Compound & Symmetry & System & Functional & Remark & Result \\
\hline
HfZr₂TiN₄ & C2/m, No. 12 & - & PBEsol & without LO-TO splitting & ω_max(Γ) 574 1/cm \\
Sc₃In₃Ga₂N₈ & C2/m, No. 12 & neutral In vacancy defect (Vac_In) (site 2 of 2), 48-site supercell, all Δμ = 0 relative to the elemental phases & PBEsol & doubtful & energy of formation 4.1 eV \\
SrMgAg & - & slab model of the (100) surface, around 9 Å in thickness, indices relative to the ordered structure's axes, outermost Ag exchanged for Cu & HSE12+SOC & - & average DOS within approximately ±0.2 eV of the Fermi level 0.411 states/eV per atom \\
In2GaN3 & P31m & neutral Ga vacancy, 36-atom cell & r2SCAN & doubtful & extinction coefficient at 193 nm 1.115 \\